Q: What does r²SCAN-D4/SMD//B3LYP-D4 give for the aqueous reaction SiF3(N(SiH3)2) + H2SO4 → SiF3(OS(O)2(OH)) + SiH3(NHSiH3) (undissociated molecules at 1 mol/L in pure water, no explicit solvent) (remark: checked against only a few measurements)?
A: The ΔG of reaction (25 °C) is 6.9 kJ mol⁻¹.

Q: What does rev-vdW-DF2//r²SCAN+rVV10 give for the reaction Hf* + 2 BCl3(g) → [2 B in Hf's place, with 2 Cl adsorbed]* + HfCl4(g) at a top Hf atom (originally bonded to 6 O) on clean ($\bar{1}$11)-oriented slab of monoclinic HfO$_2$ (in-plane supercell area: 1.31 nm2) (remark: not checked against measurements)?
A: The reaction energy of the conversion is -4.25 eV.

Task: estimate the ωB97M-V//r²SCAN+rVV10 result for the reaction H* + H* → H2(g) (recombinative desorption) at neighbouring atoms of two dimers in one row (Si-H and Si-H) on H-terminated Si(001)-(2×1) with a nearby top-layer As atom (one atom, nearest equivalent site not bonded to the reaction site) (H-free As, 2.36 nm² cell) (remark: r2SCAN+rVV10 missed its lab check on barriers).
Answer: forward activation energy 2.85 eV, reverse activation energy from the adsorbed products 0.20 eV and overall reaction barrier, maximum energy rise from any state to a subsequent state, including product desorption 2.85 eV

Q: What does r2SCAN give for interstitial hydrogen in amorphous indium gallium oxide (In:Ga = 3:1) (180-atom supercell, sample 2) (remark: a learned potential made the glass; not checked against measurements; the RPA puts such levels lower in energy; the trap may ionise in a larger cell)?
A: The depth of the thermodynamic transition level ε(+1/-1) below the CBM, using the most stable site for each charge is -1.09 eV.